Calculated properties

r2SCAN+rVV10 predicts that a short-circuited W(110)/wurtzite Al0.67Sc0.33N(0001)/W(110) capacitor (8 cation planes thick, ordered alloy with zigzag chains of the rarer cation, bcc W strained to fit the film, abrupt single-domain model, at the interface that the polarization points away from) (remark: not checked against measurements) has an areal density of contacts from the film's N to the electrode's W of 18.1 per nm², a shortest length of contacts from the film's N to the electrode's W of 2.06 Å, a mean length of contacts from the film's N to the electrode's W of 2.31 Å, an areal density of contacts from the film's Al to the electrode's W of 18.1 per nm², a shortest length of contacts from the film's Al to the electrode's W of 2.68 Å and a mean length of contacts from the film's Al to the electrode's W of 3.05 Å.